Computed values

The (0 0 1) surface plane of Mg-Rh-Ga compound Mg5Rh4Ga2 [P-1] (14.9 Å thick layer) was studied in HSE06 (remark: doubtful: it includes the strain energy of another functional's geometry), where its surface energy γ equals 1.71 J/m^2.

Within PBEsol, the Zr-Ir-Ga compound Zr3IrGa5 [P-62m] is found to have a volume per atom of 17.0 Å3/atom.

Within PBEsol, the Mg-Sc-Ga compound MgScGa [P6_3/mmc] (remark: without LO-TO splitting) is found to have a highest phonon wavenumber at q = 0 (without LO–TO splitting) of 340 cm^-1.

A (0001)-oriented slab of Nb-Ni compound NbNi3 (film thickness ~13 Å) was studied in PBEsol, where its vacuum work function equals 4.96 eV.

a NaLi4NBr2(11-20) slab [R-3m] (5.7 Å thick layer) was studied in r²SCAN+D3(BJ)-ATM, where its VBM depth below vacuum equals 3.39 eV.

CdZn3S2Se2 [Cm] was studied in r2SCAN, where its reciprocal of the direction-averaged inverse hole effective mass equals 0.347 m_0.

A neutral Te-on-Se antisite (site 4 of 4) in Pb6SSe4Te [P1] (36-atom cell) was studied in CAM-B3LYP, where its calculated widest band gap in the vicinity of the Fermi level equals 3.272 eV and its calculated energy gap between occupied and unoccupied states equals 3.272 eV.

a Sr2SbBr(1 0 1) slab [I4_1/amd] (5.8 Å thick layer) was studied in HSE12, where its E_vac − E_CBM equals 1.53 eV.

The (110) surface of Ba2FeBiO6 [Fm-3m] (5.8 Å film) was studied in HSE06 (remark: not the ground state), where its largest atomic spin magnetic moment equals 2.479 μB.

Within r2SCAN, the point defect Zr_Bi (6-fold site) in bismuth oxide BiO2 [C2/c] (1-in-12 replacement) is found to have a lattice parameter a of 12.38 Å, a cell parameter along the b axis of 5.193 Å, a c-axis length of 5.567 Å, an average of the 6 shortest interatomic distances from the doping site of 2.108 Å and a lattice volume change on a per-atom basis of -0.941 %.

Within r2SCAN, the La-Zn-In compound La2ZnIn [P4/mmm] is found to have a volume per atom of 28.7 Å3/atom.

Within WC, the (11-20) surface of Ru3CuAl2 [P-3m1] (8.4 Å film) is found to have a calculated band-gap energy of 0.00 eV.

the Ta-W-Al compound Ta6W5Al [C2/m] was studied in MS0, where its density of electronic states g(E) within roughly 0.4 eV on either side of the Fermi level equals 0.643 states/eV per atom.

The point defect Sr_Ag[0] in Ba-Sr-Ag compound Ba2SrAg2 [P4/mbm] (supercell of 30 atoms) was studied in r2SCAN (remark: doubtful: the result may have an error that comes from the set-up or the analysis), where its average nearest-neighbor outward relaxation at the defect site equals 0.181 Å.

The point defect Sc_Mg[0] (next to 4 Mg and 4 Zn) in Mg-Sc-Zn compound Mg2ScZn [F-43m] (relative to the pure elements, supercell of 32 atoms) was studied in HSE06 (remark: doubtful: it includes the strain energy of another functional's geometry), where its formation energy E_f equals -0.16 eV.

The point defect Fe_i[0] in rock salt InAs (32-atom host supercell, In-rich regime) was studied in HSE06 (remark: doubtful: it includes the strain energy of another functional's geometry), where its formation energy E_f equals -0.78 eV.

Within r2SCAN, the point defect Mn_Ti[0] in titanium manganese telluride Ti2MnTe6 [P-3m1] (supercell of 36 atoms) is found to have a density of electronic states g(E) within roughly 0.4 eV on either side of the Fermi level of 0.431 states/eV per atom, a spin polarization near the Fermi level of 40.40 %, a net spin magnetic moment per cell of 16.17 μB and a largest atomic spin magnetic moment of 3.851 μB.

The (101) surface of Rh2CoAl3 [P4/mmm] (11.1 Å film) was studied in HISS, where its net magnetization equals 0.15 μB per atom.

Within rMS-RPBEl, the (100) surface of LaY2In [I-4m2] (9.5 Å film) (remark: doubtful: it includes the strain energy of another functional's geometry) is found to have a surface energy γ of 0.83 J/m^2.

Within r2SCAN, the (010) surface of Sr2ZnNAs [P21/m] (8.0 Å film) is found to have a surface energy γ of 1.03 J/m^2.

N substituting for C (site 2 of 2) in Si4C3Ge [Pmm2] (1 in 12) was studied in PBEsol, where its density of electronic states g(E) within roughly 0.4 eV on either side of the Fermi level equals 0.098 states/eV per atom.

The (11-20) surface plane of Nb-Pt-Cu compound NbPtCu [P-6m2] (10.8 Å thick layer) was studied in BEEF-vdW, where its vacuum work function equals 4.84 eV.

the Ba-Mg-Al compound BaMg6Al2 [P4/mmm] was studied in HSE06, where its density of electronic states g(E) within roughly 0.4 eV on either side of the Fermi level equals 0.373 states/eV per atom.

Within r2SCAN, the point defect S_P in RuAsP [P2/m] (25% S substitution) is found to have a lattice parameter a of 5.245 Å, a cell parameter along the b axis of 3.020 Å, a c-axis length of 6.035 Å, an average of the 4 shortest interatomic distances from the doping site of 2.448 Å and a lattice volume change on a per-atom basis of 1.270 %.

Within r²SCAN+D3(BJ)-ATM, the (11-20) surface plane of magnesium cadmium zinc selenide Mg2CdZnSe4 [P3m1] (6.3 Å thick layer) is found to have a calculated smallest valence-to-conduction band gap at the same k-point of 2.741 eV.

the Ba-Pt-Ga compound Ba2Pt3Ga [Pmm2] was studied in HSE06, where its density of electronic states g(E) within roughly 0.4 eV on either side of the Fermi level equals 0.381 states/eV per atom.

Within MS1, the point defect Se_Bi[0] in beta-KP2BiSe6 (supercell of 40 atoms) is found to have a net spin magnetic moment per cell of 0.998 μB and a largest atomic spin magnetic moment of 0.279 μB.

The point defect He_i[0] in Y-Rh-Al compound Y2RhAl8 [P4/mmm] (relative to the pure elements, supercell of 33 atoms) was studied in r2SCAN, where its formation energy E_f equals 1.39 eV.

The point defect Cl_Se in YAgSSe [P2_1] (1-in-8 replacement) was studied in HSE06, where its calculated widest band gap in the vicinity of the Fermi level equals 2.014 eV and its calculated energy gap between occupied and unoccupied states equals 0.000 eV.

Within PBEsol, Zn substituting for Al in In4AlP4As [I-4m2] (1 in 5) is found to have a substitution energy E_sub of 1.20 eV.

Within PBEsol, the cadmium mercury telluride CdHg3Te4 [Amm2] is found to have a calculated energy gap between occupied and unoccupied states of 0.000 eV.

The (001) surface of PdIn [P213] (10.4 Å film) was studied in LDA, where its vacuum work function equals 4.64 eV.